Relaxed structures from a DFT study of these cases:
- an O vacancy with added H near the interface of amorphous HfO2 on amorphous Al2O3
- an O vacancy near the interface of amorphous HfO2 on amorphous Al2O3

They can include metastable forms and reference structures, such as a clean host or a free molecule. Learned potentials proposed many of the starting structures, and made any amorphous part.

A periodic cell (Al52HHf40O157, net moment 1 μB), relaxed in r2SCAN:
250
Lattice="11 0 0 0 11 0 0 0 23.3476" pbc="T T T"
Al 3.318 7.166 0.01
O 0.768 4.522 0.15
Hf 0.058 6.557 0.247
Hf 1.201 9.503 0.333
Hf 4.708 2.307 0.441
O 2.429 0.169 0.532
O 9.684 3.082 0.508
O 3.767 5.458 0.521
O 7.128 7.262 0.631
Hf 8.18 1.848 0.812
Hf 4.52 9.997 0.966
Hf 8.072 8.95 1.088
O 1.758 7.607 1.157
O 10.056 8.228 1.155
O 4.431 7.83 1.321
O 8.604 10.986 1.475
O 7.485 4.971 1.585
O 0.999 1.94 1.678
Hf 5.361 5.826 1.847
O 6.318 9.833 1.798
O 4.405 1.162 2.011
O 5.069 3.766 1.957
O 10.191 5.64 2.014
Hf 0.076 3.77 2.151
O 0.888 9.855 2.35
O 7.056 1.764 2.611
O 3.444 9.934 2.65
Hf 2.344 0.718 2.758
O 1.647 4.408 3.044
Hf 2.892 7.994 3.058
Hf 10.661 8.338 3.153
O 8.437 9.033 3.171
Hf 8.432 5.256 3.327
O 3.904 6.278 3.32
Hf 7.375 10.895 3.374
O 9.542 3.472 3.53
O 6.597 6.455 3.49
Hf 5.274 2.627 3.656
O 1.174 7.174 3.683
O 3.462 1.827 4.135
O 9.411 6.953 4.183
O 7.08 3.965 4.34
O 1.239 0.851 4.441
O 8.955 0.561 4.49
O 4.491 4.22 4.607
Hf 2.585 5.161 4.609
Hf 7.445 7.926 4.73
O 6.345 9.744 4.728
O 3.183 8.515 4.951
O 10.757 9.154 4.981
O 6.438 1.546 5.133
Hf 8.377 2.509 5.054
Hf 10.75 0.103 5.491
O 1.876 3.512 5.569
Hf 5.694 5.546 5.63
O 7.725 6.048 5.765
O 5.733 7.573 5.85
O 1.284 6.047 6.038
Hf 4.609 9.26 6.018
O 4.146 0.236 6.055
Hf 2.61 1.626 6.096
O 10.012 5.065 6.132
Hf 10.482 7.165 6.093
O 10.266 2.087 6.203
O 8.565 8.591 6.225
O 3.783 5.858 6.456
O 1.393 0.01 6.835
O 8.068 3.163 6.914
O 4.301 2.779 6.974
Hf 0.592 4.104 7.01
Hf 5.623 1.212 7.15
O 0.873 8.196 7.319
O 9.876 10.612 7.413
O 7.704 0.804 7.483
O 6.238 4.989 7.509
Hf 8.382 5.098 7.497
Hf 7.899 9.818 7.583
Hf 2.51 6.936 7.65
O 5.854 10.093 7.681
O 1.568 2.414 7.83
O 3.67 8.674 7.837
O 9.556 6.901 7.87
Hf 9.38 1.799 8.097
O 1.472 5.304 8.385
Hf 0.614 9.924 8.358
O 10.019 3.806 8.451
O 3.825 0.749 8.641
Hf 4.84 4.02 8.607
O 5.954 2.305 8.877
O 4.082 5.899 9.284
O 10.952 0.816 9.371
O 8.364 9.23 9.375
Hf 4.264 9.899 9.409
Hf 2.197 1.637 9.592
O 8.317 5.475 9.56
O 3.132 3.507 9.675
O 2.093 10.322 9.749
O 2.137 7.288 9.904
Hf 9.392 7.323 9.87
O 10.943 8.686 9.924
O 8.782 2.187 10.005
O 5.791 8.423 10.022
Hf 2.136 5.224 10.283
O 5.839 10.926 10.414
O 0.7 3.828 10.57
O 5.644 3.982 10.634
Hf 9.474 4.056 10.554
Hf 5.6 1.884 10.831
Hf 4.554 7.089 10.864
O 10.454 6.048 11.04
Hf 7.232 9.594 11.078
O 3.71 1.496 11.21
O 3.618 8.903 11.202
Hf 10.19 0.827 11.292
Hf 1.504 8.865 11.321
O 8.322 7.836 11.493
O 1.262 1.468 11.57
O 8.263 0.237 11.778
O 3.187 5.946 11.99
O 10.101 2.702 12.121
Al 6.282 4.607 12.142
O 6.088 6.41 12.102
O 10.988 10.117 12.11
Al 0.823 3.185 12.222
O 8.069 4.426 12.178
O 6.533 2.099 12.64
Al 2.743 1.229 12.702
Al 10.755 6.287 12.778
O 1.125 7.451 12.828
Al 7.458 7.28 12.969
O 6.802 9.063 13
O 0.61 4.773 13.119
O 2.139 10.486 13.218
Al 8.156 1.352 13.315
O 2.208 2.909 13.346
O 4.279 0.648 13.591
O 9.098 6.336 13.58
Al 2.766 6.622 13.609
O 9.843 0.749 13.693
Al 0.357 10.677 13.877
Al 8.472 4.571 14.009
O 3.56 8.209 13.987
Al 5.645 1.571 14.119
H 6.789 4.759 14.19
Al 3.602 10.036 14.24
O 8.624 2.824 14.334
O 4.436 5.886 14.445
O 7.029 0.488 14.486
Al 6.848 9.729 14.648
Al 1.538 4.095 14.668
O 6.782 7.267 14.739
O 0.877 1.202 14.908
Al 10.237 2.118 14.937
Al 5.364 4.549 15.045
Al 4.924 7.541 15.008
O 2.002 5.838 15.055
O 10.841 9.637 15.211
O 5.202 9.497 15.294
O 5.303 2.759 15.392
O 10.852 3.811 15.359
O 8.237 9.185 15.602
O 8.487 5.204 15.826
O 3.13 10.853 15.759
Al 8.233 7.309 15.884
Al 2.218 1.361 16.032
O 2.449 3.209 15.969
O 10.006 7.088 16.219
O 9.674 1.207 16.338
Al 9.336 10.411 16.357
Al 10.288 5.196 16.462
Al 0.083 8.46 16.505
O 4.294 7.325 16.663
O 5.849 4.87 16.835
Al 2.348 6.28 16.796
Al 4.359 10.319 17.002
O 1.652 7.933 17.144
Al 5.557 2.381 17.174
Al 7.621 4.675 17.309
O 0.79 5.511 17.339
O 5.364 0.703 17.416
O 7.289 2.857 17.375
O 7.359 7.175 17.464
Al 8.546 1.654 17.579
O 10.365 9.695 17.636
O 8.029 10.981 17.604
O 2.524 1.563 17.738
Al 2.575 3.401 17.768
Al 5.61 7.616 17.794
O 3.227 5.175 17.902
O 9.668 4.399 17.975
O 5.508 9.324 18.014
O 2.962 10.087 18.184
O 4.446 3.159 18.408
Al 4.937 4.973 18.439
Al 2.132 8.67 18.682
Al 6.826 10.303 18.665
O 1.215 3.541 18.947
Al 0.21 5.031 19.014
O 7.641 5.141 19.042
O 9.166 2.063 19.145
Al 2.706 0.519 19.243
O 5.34 6.58 19.159
Al 10.709 10.383 19.238
Al 8.005 7.011 19.255
O 0.874 0.646 19.54
O 9.716 6.953 19.518
O 7.617 8.901 19.483
Al 8.853 3.865 19.582
O 0.707 9.005 19.685
O 3.086 7.927 19.929
O 1.126 6.272 19.95
O 6.716 0.456 20.095
Al 1.022 2.311 20.202
O 2.776 1.995 20.292
O 5.379 4.446 20.265
Al 3.999 3.221 20.386
O 9.467 10.789 20.397
Al 8.284 1.296 20.535
O 10.304 4.244 20.55
Al 0.015 7.574 20.459
O 3.805 10.653 20.524
Al 2.703 6.32 20.767
O 7.867 3.069 20.862
Al 5.739 6.106 20.976
O 7.27 7.008 20.987
O 3.001 4.543 21.113
Al 3.998 8.901 21.136
Al 7.258 8.75 21.197
Al 5.299 0.33 21.26
O 5.09 2.261 21.422
Al 6.408 3.508 21.644
O 5.674 9.397 21.56
O 4.338 6.979 21.71
O 0.499 2.42 21.911
Al 9.551 10.639 22.144
O 0.086 8.104 22.175
O 8.486 1.025 22.312
Al 10.393 3.88 22.351
O 6.409 5.119 22.408
O 1.95 6.357 22.415
O 8.397 9.319 22.437
O 9.454 5.551 22.722
O 3.126 8.977 22.769
Al 2.518 4.575 22.891
O 0.087 10.966 22.896
O 5.178 0.415 23.039
O 2.84 2.812 23.229
Al 1.363 1.561 23.285
O 6.639 2.745 23.302
Al 7.789 5.74 23.335

A periodic cell (Al52HHf40O157, net moment 1 μB), relaxed in r2SCAN:
250
Lattice="11 0 0 0 11 0 0 0 23.3476" pbc="T T T"
Al 3.316 7.171 0.024
O 0.766 4.519 0.152
Hf 0.055 6.555 0.259
Hf 1.205 9.504 0.342
Hf 4.713 2.292 0.435
O 2.429 0.169 0.536
O 9.682 3.077 0.509
O 3.765 5.465 0.534
O 7.123 7.267 0.627
Hf 8.18 1.834 0.806
Hf 4.524 10.001 0.993
Hf 8.076 8.951 1.112
O 1.757 7.61 1.166
O 10.055 8.221 1.172
O 4.43 7.84 1.334
O 8.607 10.976 1.476
O 7.48 4.982 1.599
O 0.996 1.941 1.673
O 6.317 9.83 1.836
O 5.07 3.761 1.936
Hf 5.36 5.826 1.856
O 4.408 1.147 2.003
O 10.183 5.625 2.019
Hf 0.068 3.762 2.157
O 0.889 9.858 2.353
O 7.044 1.758 2.577
O 3.442 9.94 2.677
Hf 2.342 0.727 2.76
O 1.646 4.42 3.032
Hf 2.894 8.002 3.08
Hf 10.663 8.35 3.175
O 8.442 9.034 3.193
Hf 8.439 5.249 3.346
O 3.906 6.289 3.325
Hf 7.371 10.912 3.4
O 9.543 3.463 3.547
O 6.603 6.458 3.511
Hf 5.28 2.636 3.643
O 1.176 7.178 3.697
O 3.458 1.852 4.115
O 9.427 6.95 4.196
O 7.08 3.952 4.348
O 1.238 0.859 4.436
O 8.979 0.564 4.472
O 4.494 4.241 4.577
Hf 2.579 5.16 4.601
Hf 7.473 7.922 4.751
O 6.407 9.745 4.802
O 3.204 8.482 4.984
O 10.766 9.162 5
O 6.446 1.52 5.068
Hf 8.386 2.494 5.086
Hf 10.758 0.121 5.502
O 1.854 3.521 5.55
Hf 5.706 5.548 5.612
O 7.746 6.016 5.758
O 5.746 7.565 5.858
O 4.152 0.229 6.015
Hf 2.627 1.645 6.088
O 10.027 5.058 6.125
O 1.313 6.06 6.059
Hf 10.498 7.159 6.121
Hf 4.622 9.262 6.051
O 10.257 2.071 6.236
O 8.611 8.521 6.272
O 3.806 5.796 6.512
O 1.415 0.036 6.828
O 4.319 2.789 6.881
O 8.068 3.185 6.927
Hf 0.61 4.123 7.029
Hf 5.632 1.206 7.123
O 7.715 0.82 7.32
O 0.877 8.205 7.358
O 9.899 10.588 7.435
O 6.26 5.034 7.516
Hf 8.377 5.088 7.494
Hf 7.918 9.828 7.551
Hf 2.548 6.95 7.671
O 5.859 10.124 7.691
O 1.632 2.471 7.819
O 9.618 6.78 7.931
O 3.675 8.708 7.864
Hf 9.346 1.745 8.143
O 1.469 5.351 8.421
Hf 0.668 9.971 8.358
O 10.034 3.828 8.462
Hf 4.798 4.04 8.5
O 3.805 0.785 8.589
O 5.924 2.337 8.81
O 8.226 8.942 9.242
O 0.042 0.926 9.341
O 4.069 5.953 9.267
Hf 4.288 9.981 9.435
Hf 2.208 1.688 9.602
O 3.192 3.551 9.685
O 8.167 5.452 9.677
O 2.118 10.359 9.775
Hf 9.496 7.389 9.863
O 10.955 8.761 9.94
O 8.699 2.274 9.989
O 2.188 7.343 9.968
O 5.756 8.513 10.039
Hf 2.174 5.252 10.306
O 5.894 0.023 10.372
Hf 9.669 3.985 10.539
O 5.738 4.082 10.494
O 0.821 3.75 10.553
Hf 5.682 1.994 10.832
Hf 4.511 7.177 10.852
Al 6.996 5.13 11.032
O 10.533 6.01 10.986
Hf 7.314 9.676 10.995
Hf 10.136 0.744 11.241
O 3.793 1.546 11.214
O 3.627 8.989 11.26
Hf 1.532 8.921 11.381
O 8.467 7.927 11.515
O 1.315 1.417 11.574
O 8.187 0.33 11.853
O 6.246 6.494 11.882
O 3.232 5.954 12
O 10.162 2.653 12.051
O 8.224 4.433 12.061
O 10.952 10.105 12.137
Al 0.885 3.112 12.219
Al 2.785 1.205 12.679
O 6.451 2.168 12.706
Al 10.759 6.247 12.749
O 1.123 7.427 12.825
Al 7.5 7.372 12.932
O 6.832 9.114 12.949
O 0.641 4.733 13.083
O 2.129 10.444 13.191
Al 8.117 1.394 13.335
O 2.265 2.889 13.348
O 9.082 6.321 13.535
O 4.25 0.637 13.64
Al 2.76 6.603 13.607
O 9.81 0.76 13.713
Al 8.355 4.587 13.92
Al 0.329 10.702 13.875
H 6.671 4.647 14.05
O 3.551 8.182 13.983
Al 5.614 1.573 14.159
Al 3.58 10.008 14.239
O 8.634 2.871 14.285
O 4.469 5.862 14.419
O 7.013 0.523 14.526
Al 6.844 9.762 14.609
Al 1.554 4.061 14.66
O 6.784 7.258 14.682
O 0.871 1.209 14.891
Al 10.222 2.131 14.925
Al 4.932 7.542 14.987
Al 5.444 4.641 15.143
O 2.011 5.809 15.054
O 10.828 9.648 15.209
O 5.27 2.856 15.347
O 5.2 9.489 15.257
O 10.867 3.805 15.35
O 8.219 9.186 15.575
O 8.434 5.212 15.779
O 3.061 10.778 15.762
Al 8.221 7.305 15.858
Al 2.207 1.329 16.031
O 2.442 3.183 15.977
O 9.998 7.082 16.18
O 9.649 1.218 16.327
Al 9.329 10.413 16.328
Al 10.26 5.183 16.414
Al 0.071 8.458 16.492
O 4.344 7.338 16.651
Al 2.29 6.252 16.797
O 5.877 4.901 16.885
Al 4.354 10.306 16.977
Al 5.522 2.42 17.129
O 1.645 7.922 17.134
O 5.284 0.752 17.24
Al 7.668 4.663 17.324
O 0.737 5.51 17.337
O 7.263 2.854 17.354
O 7.381 7.184 17.464
Al 8.515 1.646 17.567
O 10.348 9.69 17.625
O 8.018 10.967 17.599
O 2.491 1.542 17.741
Al 2.556 3.382 17.771
Al 5.636 7.634 17.796
O 9.597 4.383 17.921
O 3.211 5.181 17.89
O 5.546 9.356 18.011
O 2.98 10.07 18.197
O 4.427 3.17 18.399
Al 4.921 4.991 18.453
Al 2.132 8.656 18.677
Al 6.902 10.237 18.705
O 1.181 3.547 18.936
Al 0.172 5.054 19.018
O 9.146 2.053 19.132
O 7.634 5.132 19.064
Al 2.698 0.508 19.245
O 5.346 6.599 19.166
Al 10.703 10.374 19.228
Al 8.025 6.974 19.263
O 9.748 6.876 19.497
O 7.675 8.855 19.513
O 0.866 0.633 19.552
Al 8.834 3.844 19.584
O 0.693 8.986 19.667
O 3.077 7.923 19.939
O 1.137 6.258 19.954
O 6.718 0.436 20.078
Al 1.011 2.311 20.192
O 2.765 2 20.276
O 5.368 4.449 20.264
Al 3.993 3.218 20.385
O 9.461 10.777 20.39
Al 8.28 1.283 20.531
O 10.283 4.234 20.54
Al 0.02 7.556 20.458
O 3.794 10.653 20.537
Al 2.705 6.316 20.781
O 7.852 3.05 20.859
Al 5.739 6.103 20.984
O 7.288 6.979 21.003
O 3 4.539 21.124
Al 3.995 8.897 21.141
Al 7.27 8.715 21.226
Al 5.302 0.314 21.253
O 5.087 2.249 21.412
O 5.683 9.381 21.525
Al 6.401 3.5 21.645
O 4.339 6.977 21.717
O 0.497 2.422 21.906
Al 9.553 10.627 22.14
O 0.072 8.091 22.171
O 8.485 1.011 22.305
Al 10.389 3.88 22.353
O 6.402 5.108 22.415
O 1.95 6.359 22.425
O 8.401 9.31 22.453
O 9.45 5.546 22.727
O 3.13 8.977 22.778
Al 2.519 4.575 22.903
O 0.09 10.96 22.889
O 5.191 0.393 23.035
O 2.844 2.809 23.23
Al 1.363 1.562 23.282
O 6.64 2.733 23.292
Al 7.784 5.738 23.342

A periodic cell (Al52HHf40O157, charge +3), relaxed in r2SCAN:
250
Lattice="11 0 0 0 11 0 0 0 23.3476" pbc="T T T"
Al 3.316 7.161 0.012
O 0.771 4.503 0.149
Hf 0.073 6.547 0.235
Hf 1.209 9.492 0.349
Hf 4.708 2.273 0.442
O 9.686 3.068 0.507
O 3.776 5.457 0.531
O 2.435 0.156 0.554
O 7.139 7.24 0.641
Hf 8.189 1.83 0.804
Hf 4.535 9.981 0.991
Hf 8.094 8.925 1.083
O 1.767 7.597 1.165
O 10.089 8.236 1.159
O 4.434 7.832 1.326
O 8.616 10.97 1.473
O 7.497 4.961 1.594
O 0.997 1.929 1.671
Hf 5.379 5.82 1.838
O 6.34 9.812 1.814
O 5.082 3.756 1.944
O 4.431 1.148 2.023
O 10.202 5.648 2.021
Hf 0.082 3.756 2.14
O 0.932 9.83 2.377
O 7.096 1.767 2.638
O 3.483 9.941 2.698
Hf 2.355 0.715 2.753
O 1.67 4.388 3.021
Hf 2.922 8.007 3.072
Hf 10.703 8.292 3.156
O 8.467 9.017 3.176
Hf 8.458 5.265 3.318
O 3.947 6.298 3.338
Hf 7.41 10.883 3.349
O 9.558 3.487 3.546
O 6.626 6.468 3.513
Hf 5.286 2.64 3.651
O 1.23 7.13 3.692
O 3.473 1.836 4.136
O 9.45 6.953 4.221
O 7.092 3.99 4.35
O 1.237 0.89 4.426
O 8.966 0.571 4.5
O 4.492 4.236 4.587
Hf 2.574 5.19 4.56
Hf 7.485 7.941 4.745
O 6.413 9.776 4.782
Hf 8.386 2.523 5.045
O 3.208 8.484 5.004
O 10.798 9.151 4.98
O 6.443 1.601 5.175
Hf 10.761 0.114 5.451
O 1.871 3.559 5.577
Hf 5.715 5.572 5.57
O 7.755 6.055 5.783
O 5.758 7.596 5.858
Hf 4.641 9.298 6.015
O 4.154 0.27 6.096
Hf 2.619 1.674 6.067
O 1.315 6.09 6.054
Hf 10.47 7.2 6.138
O 10.288 2.103 6.211
O 10.04 5.118 6.199
O 8.62 8.578 6.268
O 3.816 5.827 6.487
O 1.427 0.065 6.811
O 4.298 2.818 6.94
O 8.117 3.196 6.926
Hf 0.643 4.183 7.035
Hf 5.65 1.27 7.145
O 0.865 8.221 7.362
O 9.909 10.654 7.416
O 7.737 0.848 7.502
O 6.254 5.039 7.492
Hf 8.355 5.117 7.498
Hf 2.577 6.981 7.581
Hf 7.917 9.865 7.565
O 5.871 10.151 7.709
O 1.591 2.485 7.872
O 3.676 8.738 7.853
O 9.509 6.869 7.968
Hf 9.425 1.824 8.076
Hf 0.673 10.008 8.312
O 1.482 5.439 8.44
O 10.053 3.877 8.49
Hf 4.819 4.069 8.51
O 3.849 0.866 8.704
O 5.959 2.394 8.859
O 4.085 5.982 9.291
O 0.002 0.867 9.404
O 8.397 9.317 9.376
Hf 4.31 10.019 9.391
Hf 2.213 1.727 9.636
O 3.204 3.569 9.702
O 8.136 5.404 9.716
O 2.127 10.411 9.747
Hf 9.514 7.489 9.866
O 0.024 8.756 9.915
O 8.875 2.218 10.038
O 5.793 8.505 10.03
O 2.281 7.386 10.126
Hf 2.222 5.279 10.286
O 5.871 0.049 10.437
Hf 9.664 4.048 10.528
O 0.835 3.82 10.595
O 5.683 4.094 10.579
Hf 5.604 2.026 10.868
Hf 4.46 7.254 10.867
O 10.486 6.063 10.974
Al 6.951 5.145 11.061
Hf 7.236 9.68 11.054
Hf 10.196 0.918 11.316
O 3.74 1.614 11.337
Hf 1.57 9.06 11.31
O 3.687 9.114 11.262
O 8.402 7.903 11.48
O 1.29 1.5 11.681
O 8.262 0.319 11.808
O 6.181 6.492 11.93
O 3.25 5.94 12.103
O 10.951 10.165 12.082
O 10.188 2.821 12.154
O 8.139 4.457 12.152
Al 0.917 3.245 12.285
O 6.441 2.114 12.748
Al 10.72 6.348 12.71
Al 2.755 1.238 12.798
O 1.009 7.59 12.793
Al 7.487 7.344 12.912
O 6.826 9.093 12.971
O 0.708 4.911 13.115
O 2.141 10.385 13.178
Al 8.118 1.36 13.345
H 4.631 5.329 13.428
O 2.249 2.966 13.474
O 9.111 6.347 13.542
Al 2.45 6.781 13.469
O 4.215 0.594 13.741
O 9.877 0.794 13.68
Al 0.326 10.623 13.83
Al 8.559 4.558 13.91
O 3.667 8.043 13.852
Al 5.627 1.491 14.205
Al 3.64 9.887 14.16
O 8.652 2.839 14.317
O 4.8 5.492 14.374
O 7.049 0.452 14.538
O 6.807 7.19 14.629
Al 6.87 9.692 14.637
Al 1.638 4.232 14.694
O 0.944 1.113 14.926
Al 10.283 2.097 14.939
Al 5 7.403 14.904
O 2.087 6.01 15.016
O 5.225 9.373 15.236
O 10.868 9.595 15.203
O 10.983 3.77 15.347
O 5.257 2.631 15.503
O 8.251 9.101 15.572
Al 4.628 4.284 15.654
O 8.387 5.134 15.69
Al 8.241 7.215 15.809
O 3.03 10.385 15.756
O 2.915 3.887 16.026
Al 1.99 0.679 16.218
O 10.012 7.002 16.168
O 9.69 1.162 16.321
Al 10.296 5.146 16.433
Al 9.312 10.353 16.354
O 4.342 7.091 16.524
Al 0.084 8.385 16.498
Al 2.39 6.244 16.856
O 5.739 4.797 16.97
Al 4.345 10.134 16.994
O 1.663 7.896 17.174
Al 5.546 2.224 17.289
Al 7.572 4.634 17.27
O 0.809 5.461 17.297
O 5.299 0.544 17.45
O 7.256 2.785 17.374
O 7.366 7.028 17.382
O 2.484 1.624 17.541
Al 8.541 1.603 17.56
O 10.379 9.657 17.612
O 7.993 10.928 17.556
Al 5.627 7.453 17.728
Al 2.59 3.446 17.804
O 9.601 4.366 17.884
O 5.481 9.16 17.96
O 3.219 5.258 18.182
O 2.861 10.116 18.161
O 4.416 3.099 18.447
Al 4.949 4.927 18.613
Al 6.785 10.22 18.625
Al 2.085 8.653 18.72
O 1.16 3.521 18.888
Al 0.171 5.039 19.006
O 7.604 5.066 19.026
O 9.166 2.011 19.121
O 5.419 6.567 19.192
Al 7.986 6.927 19.245
Al 10.684 10.357 19.233
Al 2.692 0.51 19.27
O 0.852 0.645 19.448
O 9.722 6.847 19.45
O 7.615 8.825 19.425
Al 8.821 3.804 19.552
O 0.66 8.978 19.701
O 1.104 6.252 19.948
O 3.086 7.913 19.916
O 6.704 0.402 20.046
O 2.72 1.998 20.231
Al 0.946 2.315 20.166
O 5.343 4.425 20.338
O 9.45 10.752 20.389
Al 8.264 1.248 20.519
Al 3.955 3.187 20.456
O 10.284 4.182 20.507
Al 10.97 7.528 20.457
O 3.792 10.637 20.5
Al 2.693 6.284 20.742
O 7.825 3.012 20.819
Al 5.761 6.103 21.034
O 7.315 6.974 21.005
O 2.959 4.511 21.134
Al 3.999 8.867 21.137
Al 5.304 0.284 21.25
Al 7.277 8.724 21.164
O 5.078 2.213 21.42
O 5.684 9.371 21.497
Al 6.405 3.472 21.659
O 4.339 6.966 21.708
O 0.49 2.396 21.896
Al 9.554 10.617 22.143
O 0.047 8.063 22.161
O 8.486 1.005 22.3
Al 10.395 3.861 22.343
O 6.431 5.09 22.426
O 1.955 6.351 22.41
O 8.391 9.3 22.428
O 9.471 5.522 22.707
O 3.13 8.97 22.768
Al 2.519 4.566 22.911
O 0.099 10.944 22.882
O 5.18 0.372 23.033
O 2.845 2.791 23.22
Al 1.36 1.545 23.28
O 6.636 2.71 23.302
Al 7.814 5.721 23.34
